Calculated properties

LiCrV6O8 (C2/m) / r²SCAN+U / cell volume per atom 9.8 A^3/atom
magnesium nickel hydride (C2/m) / HSE06 / theoretical Eg^dir 2.25 eV [lab value: Mg2NiH4 (low-temperature monoclinic, C2/c): band gap = 1.68 eV (powder, resistivity and reflection)]
CsBa2Br4Cl (I4/mcm) / r²SCAN+rVV10 / net spin moment 0.00 μB/atom
Rh2TeBr5 (P-1) / r²SCAN+D4 / E_f -0.53 eV/atom
CuCoSCl (I212121) / r2SCAN / degree of spin polarisation of a current flowing in the best direction 0.0 % / largest altermagnetic band splitting 0.00 eV / average AM spin splitting 0.000 eV / energy gain of the most stable altermagnetic configuration over the lowest non-altermagnetic one -12.4 meV per magnetic atom
KNiCoTe2 (I-4m2) / r2SCAN / E_f -0.41 eV/atom
GeSbH4Cl3 (P1) / r²SCAN+D4 / ρ 2.76 g/cm^3 / signed distance to the hull of all other phases (positive above) 72 meV per atom
MoBO4 (I41/amd) / r2SCAN / ρ 5.35 g/cm^3 / signed distance to the hull of all other phases (positive above) 81 meV per atom / cohesive energy of the solid 6.07 eV/atom